Simulation summary

Crystal	Case	Theory	Result
ligand-transfer intermediate in the gas-phase reaction TaF5 + TiCl4 → TaClF4 + TiCl3F	singlet, with both the old and the new bonds	ωB97X-D3(BJ)	length of the Ta–F bond that is cleaved in the reaction 2.00 Å; MBO of the Ta–F bond that breaks in the reaction 0.61; length of the Ti–Cl bond that is cleaved in the reaction 2.62 Å; MBO of the Ti–Cl bond that breaks in the reaction 0.46; d(Ta–Cl) for the bond formed by the reaction 2.43 Å; Mayer bond order for the tantalum–chlorine bond established in the course of the reaction 0.72
TS of the TaF4 + HF abstraction channel in the gas-phase reaction of H atoms with TaF5	doublet path	ωB97X-D3(BJ)	r_Ta–F (breaking bond) 2.11 Å; breaking-bond Ta-F MBO 0.52; length of the forming H–F bond 1.27 Å; MBO of the forming H–F bond 0.36
activated complex in the gas-phase protolytic reaction between TaF5 and CH3OH that yields Ta(CH3O)F4 and HF	singlet path	ωB97X-D3(BJ)	r_Ta–F (breaking bond) 2.23 Å; breaking-bond Ta-F MBO 0.39; r_H–O (breaking bond) 1.38 Å; breaking-bond H-O MBO 0.28; length of the forming Ta–O bond 2.00 Å; MBO of the forming Ta–O bond 0.81
pre-reaction complex of the gas-phase ligand exchange TaF5 + Al(C2H5)3 → Ta(C2H5)F4 + Al(C2H5)2F	singlet	ωB97X-D3(BJ)	length of the Ta–F bond that is cleaved in the reaction 1.94 Å; MBO of the Ta–F bond that breaks in the reaction 0.77; length of the Al–C bond that is cleaved in the reaction 2.00 Å; MBO of the Al–C bond that breaks in the reaction 0.96; d(Ta–C) for the bond formed by the reaction 3.72 Å; Mayer bond order for the tantalum–carbon bond established in the course of the reaction 0.00
formation of TaF4 and SiCl3F from TaF5 and SiCl3 via gas-phase abstraction	-	ωB97X-D3(BJ)	internuclear separation of the reacting Ta–F bond in the first reactant 1.85 Å; MBO(Ta–F) for the reacting bond in the first reactant 1.07; Hirshfeld stockholder charge of the first reactant's tantalum atom 1.04 e
gas-phase pre-insertion complex of TaF5 and SiF2 leading to Ta(SiF3)F4	singlet	ωB97X-D3(BJ)	length of the Ta–F bond that is cleaved in the reaction 2.09 Å; MBO of the Ta–F bond that breaks in the reaction 0.47; d(Ta–Si) for the bond formed by the reaction 3.17 Å; Mayer bond order for the tantalum–silicon bond established in the course of the reaction 0.05; d(Si–F) for the bond formed by the reaction 1.88 Å; Mayer bond order for the silicon–fluorine bond established in the course of the reaction 0.53
exchange reaction TaF5(g) + SiH2Cl2(g) → TaClF4(g) + SiH2ClF(g)	-	ωB97X-D3(BJ)	internuclear separation of the reacting Ta–F bond in the first reactant 1.85 Å; MBO(Ta–F) for the reacting bond in the first reactant 1.07; Hirshfeld stockholder charge of the first reactant's tantalum atom 1.04 e; length of the reacting Si–Cl bond in the second reactant 2.04 Å; second-reactant Mayer bond order for the Si–Cl bond that undergoes reaction 1.18; q_Hirshfeld(Si) in reactant 2 0.35 e
transition state for the gas-phase silylation reaction TaF5 + SiHCl3 → Ta(SiCl3)F4 + HF	singlet path	ωB97X-D3(BJ)	r_Ta–F (breaking bond) 2.21 Å; breaking-bond Ta-F MBO 0.40; r_H–Si (breaking bond) 1.94 Å; breaking-bond H-Si MBO 0.28; length of the forming Ta–Si bond 2.81 Å; MBO of the forming Ta–Si bond 0.46